substitutional Cl at the O site in a-InGaZnO with In:Ga:Zn = 2:3:1, 4-fold O site, pre-defect distances 1.94/2.06 Å to Ga and 2.23/2.37 Å to In / DD-PBE0 (remark: a learned potential made the glass; not checked against measurements; one site in one model; includes a lasting rearrangement of the glass) / E_CBM - E(+/-) 0.35 eV
free-standing monolayer 2H-MoS2 with C replacing S next to a vacancy of S in the opposite S plane / r²SCAN+rVV10 (remark: not checked against measurements) / formation energy when neutral (from graphite and α-S) 5.56 eV
*CHNH2 → *NH2 + *CH on the Si-terminated (111) facet of C54-TiSi2 / harmonic transition-state theory on optB88-vdW//rev-vdW-DF2 (remark: the same calculation in rev-vdW-DF2 missed its lab check on barriers) / log10 of the forward rate constant in s⁻¹ at 200 °C 2.9 / log10 of the forward rate constant in s⁻¹ at 300 °C 4.7 / log10 of the forward rate constant in s⁻¹ at 400 °C 5.9 / log10 of the reverse rate constant in s⁻¹ at 300 °C, per site at unit coverages -3.7
Al(Me-amd)(C2H5) adsorbed on Al-terminated θ-CuAl2(001), Me-amd: N,N'-dimethylacetamidinate / rev-vdW-DF2 / shortest bond from adsorbate Al to surface Al 2.61 angstrom / nearest-neighbour N_ads–Al_surf distance 1.97 angstrom / nearest-neighbour C_ads–Al_surf distance 2.11 angstrom / longest Al–C bond in the adsorbed species 2.55 angstrom / r_max(C–C), adsorbate-internal bonds 1.54 angstrom / longest Al–N bond in the adsorbed species 1.98 angstrom
Ga2Se3 monolayer (α-In2Se3 prototype), at +2% biaxial strain, in a form that is polar, but stacked as AbBaC, on the polar form's lattice / r²SCAN+rVV10 (remark: not checked against measurements) / relative energy with respect to the polar structure 5.04 meV per 5-atom cell
cubic diamond (carbon), complex formed by a native C interstitial and a native C interstitial, lowest-energy configuration for each charge state / DD-r²SCAN / defect relaxation volume for q = 0 19.1 Å³ / biaxial strain coefficient of the defect formation energy ((001) plane, tensile positive), lowest value over all orientations, charge state 0 -1192 meV/% / maximum dE_f/dε over defect orientations for biaxial tensile strain in the (001) plane, charge state 0 -646 meV/% / strain derivative of the defect formation energy for uniaxial stress along [110] (tensile strain positive), charge state 0, minimum over defect orientations -646 meV/% / strain derivative of the defect formation energy for uniaxial stress along [110] (tensile strain positive), charge state 0, maximum over defect orientations -149 meV/%
regular Al-O bond near the amorphous Al2O3/bixbyite In2O3(001) interface, 2.0 Å into the amorphous Al2O3 from interface 2, total charge 0, reaction: Al-O + H2 → Al-H + H-O / HSE06 + transition-state theory with a kT/h prefactor (remark: one path at one site in one model; may include a change elsewhere in the stack; not checked against measurements) / common logarithm of the forward rate coefficient in s⁻¹, with zero-point correction, at 125 °C 9.8 / common logarithm of the forward rate coefficient in s⁻¹, with zero-point correction, at 400 °C 11.3 / log10 of the backward rate constant in s⁻¹, including ZPE correction, at 125 °C 6.5 / log10 of the backward rate constant in s⁻¹, including ZPE correction, at 400 °C 9.4
oxygen–barium neutral-atom pair in isolation, best candidate found for the electronic ground state / scalar-relativistic r²SCAN / HOMO energy at 1.1 Å -3.05 eV / HOMO energy at 1.2 Å -3.29 eV / HOMO energy at 1.3 Å -3.52 eV / HOMO energy at 1.4 Å -3.72 eV / HOMO energy at 1.5 Å -3.89 eV / HOMO energy at 1.6 Å -3.98 eV
cyclo[C(CHCH2)CHCHCHCHCH]* + O* → cyclo[C(CHCH)CHCHCHCHCH]* + OH* on Mo(110) / harmonic transition-state theory on optB88-vdW//rev-vdW-DF2 (remark: the same calculation in rev-vdW-DF2 missed its lab check on barriers) / log10 of the site-normalized forward rate constant in s⁻¹ at unit coverages, 200 °C -1.0 / log10 of the site-normalized forward rate constant in s⁻¹ at unit coverages, 300 °C 1.4 / log10 of the site-normalized forward rate constant in s⁻¹ at unit coverages, 400 °C 3.2 / log10 of the reverse rate constant in s⁻¹ at 300 °C, per site at unit coverages 8.7
the gas-phase dissociative electron attachment e⁻ + FeF2 → FeF⁻ + F / B2GP-PLYP-D3(BJ)//ωB97X-D3(BJ) (remark: not checked against measurements) / thermodynamic energy threshold E_thr at 0 K 4.37 eV
polar orthorhombic (Pca21) Hf0.5Zr0.5O2 with Gd on 3.12% of the cation sites and F on 1.56% of the anion sites, stress-free, one quasi-random Zr16Hf15GdO63F cell, lowest unconstrained path found for polarization reversal in 32 formula units / r²SCAN+rVV10 (remark: not checked against measurements) / polarization switching barrier 54.7 meV per formula unit
O GB diffusion in fcc Rh (along the Σ3(112)[1-10] STGB) / RPBE (remark: the same calculation in r2SCAN missed its lab check) / energy of O in the substitutional position above its ground-state configuration there 0.63 eV / ΔE(O_i) relative to the most stable O state there 0.00 eV